Formula & Space group & System & Theory & Computed EP at the smallest direct gap [eV] \\
\hline
tetragonal Br4Cs2I2Sn & I4/mmm, #139 & gap: G0W0, wavelength: 450, thickness: 500 & r2SCAN+rVV10 & 0.00 \\